Calculations on Mo3Y2O12 [Pba2] with r2SCAN yield an electron polaron level below the CBM of 1.85 eV and a self-trapping energy of the electron polaron of 0.76 eV.